Computed values

Compound; Space group; Theory; Remark; Net moment [μB/atom]
MgSb₄O₉; P2/c, #13; HSE06; -; 0.00
In2SbP; I-42d; r2SCAN; -; 0.00
AgCuAl₂Te₄; I4̄, #82; HSE06; -; 0.00
ZrMoGe; Pnma, #62; r2SCAN; -; 0.00
PrSn₂; Cmmm, #65; r2SCAN; 4f moments left out; 0.00
Y5CuTe4; I4/m; r2SCAN; -; 0.00
CsPbLaF₆; P3, #143; r2SCAN; -; 0.00
Sr3SbN; P63/mmc; r²SCAN+rVV10; -; 0.00
CaFe₂Si₂; I4/mmm, #139; r2SCAN; -; 0.00
Cu₂BeGeTe₄; I4̄, #82; r²SCAN+rVV10; -; 0.00
tetragonal copper(I) sulfide; -; HSE06; -; 0.00
MgPd₂In₃; P4̄m2, #115; r2SCAN; -; 0.00
Ru3Rh; P63/mmc; r2SCAN; -; 0.00
NbTcAl; P4/nmm, #129; r2SCAN; -; 0.00
Ba₂Cd₃In; Cm, #8; r²SCAN+rVV10; -; 0.00
tetragonal ruthenium sesquisilicide; -; r2SCAN; -; 0.00
Y₂Ir₉B₆; R3̄m, #166; r2SCAN; -; 0.00
ZrNbRh6; Fm-3m; r2SCAN; -; 0.00
Sr₂Ni₁₀H; Cmmm, #65; r2SCAN; -; 0.35
LiAcBi; P4/nmm; r²SCAN+rVV10; -; 0.00
Na₃VOS₃; Pnma, #62; r²SCAN+rVV10; -; 0.00
L21 HoCu₂In; -; r²SCAN+rVV10; 4f moments left out; 0.00
chalcopyrite MgSnAs₂; -; r²SCANh; -; 0.00
Li₂NiIn; F4̄3m, #216; r²SCAN+rVV10; -; 0.00